A (11-20) slab of HfTaB4 (P6/mmm) (d_slab = 4.7 Å) was studied in rMS-RPBEl, where its work function Φ equals 4.53 eV.
The (11-20) surface of Ti3VC2Sb2 (P3m1) (6.4 Å film) was studied in DFT-HSE06, where its work function Φ equals 4.03 eV.
Within DFT-HSE06, a (001)-cut slab of InSn2 (thickness of about 7 Å, with substitution of the outermost Sn by Si) (remark: doubtful) is found to have a work function Φ of 4.77 eV.
Within DFT-HSE06, a (11-20) slab of RbWCl6 (R-3m) (d_slab = 9.5 Å) is found to have a work function Φ of 5.43 eV.
A (001) slab of TiVSn (I4/mmm) (d_slab = 21.4 Å) was studied in DFT-r2SCAN, where its work function Φ equals 4.12 eV.
A (110) slab of TaMn2Ge (Fm-3m) (d_slab = 10.4 Å) was studied in DFT-HSE06, where its work function Φ equals 4.41 eV.
Within DFT-HSE06, a (100) slab of Fe3Ir8 (C2/m) (d_slab = 4.1 Å) (remark: doubtful) is found to have a work function Φ of 5.05 eV.
A (101) slab of Ta5Rh4Pd (P4/mmm) (d_slab = 11.2 Å) was studied in r2SCAN+SOC, where its work function Φ equals 4.11 eV.